Cu3In2GaSe6 (C2), substitutional rhodium on the copper site
functional: r2SCAN, against HSE06's band edges
donor ionisation energy (E_C − E_D): 0.31 eV
deepest defect energy level (above the VBM or below the CBM, whichever is closer): 0.31 eV
defect PL peak position: 0.49 eV
classical carrier capture barrier ΔE_b: 0.40 eV

Be2SnGeP4 (I-4), substitutional manganese on the germanium site
functional: r2SCAN, against HSE06's band edges
donor ionisation energy (E_C − E_D): 1.47 eV
acceptor level above the VBM: 0.55 eV
deepest defect energy level (above the VBM or below the CBM, whichever is closer): 0.55 eV

Ag2CdSiS4 (I-42m), Pt on Ag's site
functional: r2SCAN, against HSE06's band edges
donor ionisation energy (E_C − E_D): 1.36 eV
acceptor level above the VBM: 1.33 eV
deepest defect energy level (above the VBM or below the CBM, whichever is closer): 0.77 eV
defect PL peak position: 0.78 eV
classical carrier capture barrier ΔE_b: 0.27 eV

Cu2Nb8O21 (C2/m), interstitial nickel
functional: r2SCAN, against HSE06's band edges
donor ionisation energy (E_C − E_D): 0.10 eV
deepest defect energy level (above the VBM or below the CBM, whichever is closer): 1.00 eV

ZnInGaO4 (R3m), substitutional chromium on the gallium site
functional: r2SCAN, against HSE06's band edges
donor ionisation energy (E_C − E_D): 1.05 eV
deepest defect energy level (above the VBM or below the CBM, whichever is closer): 1.05 eV
defect PL peak position: 0.99 eV
classical carrier capture barrier ΔE_b: 0.25 eV

Cu2CdGeTe2S2 (C2), interstitial lithium
functional: a hydrogen-like model (on r2SCAN's band mass)
remark: a hydrogen-like estimate
donor ionisation energy (E_C − E_D): 0.01 eV
deepest defect energy level (above the VBM or below the CBM, whichever is closer): 0.01 eV

Sc2TeS2 (Immm), interstitial Li
functional: a hydrogen-like model (on r2SCAN+rVV10's band mass)
remark: a hydrogen-like estimate
donor ionisation energy (E_C − E_D): 0.03 eV
deepest defect energy level (above the VBM or below the CBM, whichever is closer): 0.03 eV

Ba3SiS5 (Pnma), Co on Si's site
functional: r2SCAN+rVV10, against HSE06's band edges
donor ionisation energy (E_C − E_D): 3.15 eV
acceptor level above the VBM: 0.94 eV
deepest defect energy level (above the VBM or below the CBM, whichever is closer): 1.71 eV

BaCa6O(PO4)4 (R-3m), interstitial H
functional: r2SCAN, against HSE06's band edges
donor ionisation energy (E_C − E_D): 2.06 eV
deepest defect energy level (above the VBM or below the CBM, whichever is closer): 2.06 eV
acceptor level above the VBM: 4.00 eV
defect formation energy of the +1 hydrogen interstitial at the valence band edge with respect to gaseous H2: -2.26 eV

hexagonal Dy2O3, interstitial copper
functional: r2SCAN, against HSE06's band edges
remark: 4f levels left out
donor ionisation energy (E_C − E_D): 1.11 eV
acceptor level above the VBM: 4.64 eV
deepest defect energy level (above the VBM or below the CBM, whichever is closer): 1.50 eV

Ag3NSeO3 (R3c), silver interstitial
functional: a hydrogen-like model (on r2SCAN's band mass)
remark: a hydrogen-like estimate
donor ionisation energy (E_C − E_D): 0.08 eV
deepest defect energy level (above the VBM or below the CBM, whichever is closer): 0.08 eV

AgMg2AlTe4 (I-42m), substitutional zinc on the aluminum site
functional: r2SCAN+rVV10, against HSE06's band edges
donor ionisation energy (E_C − E_D): 2.45 eV
acceptor level above the VBM: 0.23 eV
deepest defect energy level (above the VBM or below the CBM, whichever is closer): 0.23 eV